First-principles data

* TaAs (space group P-62m): DFT-r2SCAN volume 20 Å3/atom
* VRhCoIr (space group Pmmm): DFT-PBEsol volume 13 Å3/atom